Computed values

At the DD-RSH-CAM level, Al on La's site in cubic La2O3 (Ia-3) (on the 24d site with 6 O neighbours at a mean 2.45 Å) (remark: the carriers may be the host's own; r2SCAN misplaces the host's 4f levels; the host's gap may be too wide) shows a transition level ε(0/-1) measured from the VBM of 5.27 eV and a transition level ε(0/-1) measured down from the CBM of 0.95 eV. At the r²SCAN+rVV10 with HSE06 band edges level, Feᵢ in ZnMgSe₂ (P4̄m2, No. 115) (ordered alloy) (remark: a lower state may be missing; less sure for a partly filled d or f shell; a charge may not be stable; an unsure finite-size correction; the host's gap may be too narrow) shows a transition level ε(+3/+2) measured from the VBM of 0.10 eV and a transition level ε(+3/+2) measured down from the CBM of 2.84 eV. According to DFT-HSE06, As(O) in wurtzite zinc oxide (P6₃mc, No. 186) (spin-polarized, total moment 2 μB at charge state +1 and 1 μB at charge state 0) has a transition level ε(+1/0) measured from the VBM of 1.35 eV and a transition level ε(+1/0) measured down from the CBM of 1.20 eV. According to r²SCAN with HSE06 band edges, Sr on Te's site in α-TeO2 (P41212) (remark: a charge may not be stable; the host's gap may be too narrow; the carriers probably lie mostly on the host's atoms) has a transition level ε(0/-2) measured from the VBM of 1.30 eV and a transition level ε(0/-2) measured down from the CBM of 2.86 eV. According to HISS, Re(Ga) in β-gallium oxide (gallium site having 4 oxygen neighbours, mean distance 1.84 Å, excess of spin-up over spin-down worth 0 μB at charge +4 and 1 μB at charge +3, charge +3 relaxed to a metastable form) (remark: this method missed its lab check) has a transition level ε(+4/+3) measured from the VBM of 1.45 eV and a transition level ε(+4/+3) measured down from the CBM of 3.94 eV. According to DD-RSH-CAM, Rh(Al) in Al₃YN₄ (Cm, No. 8) (chemically ordered alloy, 2a site, 4 N neighbors, mean bond length 1.95 Å) (remark: less sure for a partly filled d or f shell) has a transition level ε(-1/-2) measured from the VBM of 3.58 eV and a transition level ε(-1/-2) measured down from the CBM of 0.68 eV. At the DD-r²SCAN level, the Au(Si)–Sn(Si) complex in diamond cubic silicon (Fd3̄m, No. 227) (spin-polarized, total moment 2 μB at charge state +1 and 1 μB at charge state 0) (remark: the spin is unsure) shows a transition level ε(+1/0) measured from the VBM of 0.33 eV and a transition level ε(+1/0) measured down from the CBM of 0.82 eV. At the G₀W₀@r²SCAN + r²SCAN relaxation energies level, Pt(In) in Al₃InAs₄ (P4̄3m, No. 215) (ordered alloy) (remark: spin-orbit coupling matters here, and is left out; less sure for a partly filled d or f shell; a charge may not be stable; not converged with the cell's size; not checked against measurements) shows a transition level ε(-2/-3) measured from the VBM of 2.19 eV. At the G₀W₀@r²SCAN + r²SCAN relaxation energies level, Cuᵢ in silicon carbodiimide nitride (Aea2, No. 41) (remark: a lower state may be missing; less sure for a partly filled d or f shell; an unsure finite-size correction; the carriers may be the host's own; a charge may not be stable; the host's gap may be too narrow; not converged with the cell's size; not checked against measurements) shows a transition level ε(-2/-3) measured from the VBM of 5.50 eV. According to DFT-HSE06, Va(Ti) in antiferrodistortive strontium titanate (total spin moment of 0 μB in the -2 charge state and 1 μB in the -3 charge state, with a metastable structure in the -2 charge state) (remark: one charge is never the lowest (negative U); depends on the cell's size; may include a distortion of the host itself) has a transition level ε(-2/-3) measured from the VBM of 1.53 eV and a transition level ε(-2/-3) measured down from the CBM of 1.82 eV. At the DD-RSH-CAM level, interstitial Ag in Al7BN8 (Cm) (an ordered alloy) (remark: a lower state may be missing; less sure for a partly filled d or f shell; a charge may not be stable; an unsure finite-size correction; this method missed its lab check) shows a transition level ε(+5/+4) measured from the VBM of 0.02 eV and a transition level ε(+5/+4) measured down from the CBM of 5.87 eV. At the DD-r²SCAN level, the Al(Si)–Cl(C) complex in 4H-silicon carbide (most stable geometry for each charge state) (remark: not checked against measurements) shows a transition level ε(+1/0) measured from the VBM of 2.62 eV, a ∂(ε(+1/0) − E_VBM)/∂P of 5 meV/GPa and a rate of change with pressure of EC − ET for the (+1/0) level of -2 meV/GPa. At the DFT-r2SCAN level, the C(O)–Sn(Hf) complex in m-hafnium oxide (O site, CN = 3 (Hf), d_avg = 2.08 Å, M = 1 μB (q = +1), 2 μB (q = 0)) (remark: one charge is never the lowest (negative U); the spin is unsure; this method missed its lab check) shows a transition level ε(+1/0) measured from the VBM of 2.20 eV and a transition level ε(+1/0) measured down from the CBM of 2.38 eV. At the DD-RSH-CAM level, Cr(Zn) in indium gallium zinc oxide (R3m, No. 160) (remark: less sure for a partly filled d or f shell; a charge may not be stable; the carriers may be the host's own; the host's gap may be too wide; this method missed its lab check) shows a transition level ε(+4/+3) measured from the VBM of 0.10 eV. According to DFT-HSE06, the Y(Hf)–Hᵢ complex in zircon-type hafnium silicate (most stable geometry for each charge state) (remark: the pair may not be bound; not checked against measurements) has a transition level ε(0/-2) measured from the VBM of 5.14 eV, a ∂(ε(0/-2) − E_VBM)/∂P of 8 meV/GPa and a rate of change with pressure of EC − ET for the (0/-2) level of 17 meV/GPa. According to DD-r²SCAN, Ga on In's site next to a vacancy of In in bixbyite In2O3 (Ia-3) (on the In site with 6 O neighbours at a mean 2.19 Å and the In site with 6 O neighbours at a mean 2.19 Å, net spin 0 μB at charge -1 and 1 μB at charge -2, in a metastable form at charge -1) (remark: one charge is never the lowest (negative U)) has a transition level ε(-1/-2) measured from the VBM of 2.47 eV and a transition level ε(-1/-2) measured down from the CBM of 1.05 eV. According to DD-RSH-CAM, P(Zn) in zinc blende ZnS (remark: a charge may not be stable) has a transition level ε(-1/-2) measured from the VBM of 3.71 eV, a transition level ε(-1/-2) measured down from the CBM of 0.38 eV, a transition level ε(-2/-3) measured from the VBM of 3.91 eV and a transition level ε(-2/-3) measured down from the CBM of 0.18 eV. According to G₀W₀@r²SCAN + r²SCAN relaxation energies, interstitial Au in B4C (Cm) (remark: a lower state may be missing; spin-orbit coupling matters here, and is left out; less sure for a partly filled d or f shell; the host's gap may be too narrow; not converged with the cell's size; not checked against measurements) has a transition level ε(-2/-3) measured from the VBM of 2.66 eV. According to DFT-r2SCAN, B(Be) in alpha-beryllium oxide (total spin moment of 0 μB in the -3 charge state and 1 μB in the -4 charge state, with a metastable structure in the -3 charge state) (remark: the same atoms are lower as another defect; an unsure charge correction; this method missed its lab check) has a transition level ε(-3/-4) measured from the VBM of 7.55 eV and a transition level ε(-3/-4) measured down from the CBM of 1.01 eV. According to DFT-r2SCAN, N(S) in 2H-tungsten disulfide (P6₃/mmc, No. 194) (spin-polarized, total moment 1 μB at charge state 0 and 0 μB at charge state -1) (remark: depends on the cell's size; this method missed its lab check) has a transition level ε(0/-1) measured from the VBM of 0.11 eV and a transition level ε(0/-1) measured down from the CBM of 0.98 eV. At the DFT-HSE06 level, Ir(Ga) in CuAu-I AlGaAs₂ (ordered alloy) (remark: spin-orbit coupling matters here, and is left out; less sure for a partly filled d or f shell; a charge may not be stable) shows a transition level ε(+2/+1) measured from the VBM of 0.19 eV and a transition level ε(+2/+1) measured down from the CBM of 1.66 eV. According to DD-r²SCAN, interstitial N in C (Fd-3m) (net spin 1 μB at charge 0 and 0 μB at charge -1) has a transition level ε(0/-1) measured from the VBM of 4.27 eV and a transition level ε(0/-1) measured down from the CBM of 1.31 eV. According to DFT-r2SCAN, the P(Si)–Y(Zr) complex in zirconium silicate (I4₁/amd, No. 141) (most stable geometry for each charge state) (remark: the pair may not be bound; its two charges lie on unlike sites or axes; not checked against measurements) has a transition level ε(0/-2) measured from the VBM of 5.03 eV, a ∂(ε(0/-2) − E_VBM)/∂P of 24 meV/GPa and a rate of change with pressure of EC − ET for the (0/-2) level of 4 meV/GPa. According to DFT-HSE06, Auᵢ in magnesium aluminate spinel (Fd3̄m, No. 227) (remark: a lower state may be missing; spin-orbit coupling matters here, and is left out; less sure for a partly filled d or f shell; the carriers may be the host's own; a charge may not be stable; the host's gap may be too narrow; this method missed its lab check) has a transition level ε(+4/+3) measured from the VBM of 0.61 eV and a transition level ε(+4/+3) measured down from the CBM of 6.58 eV.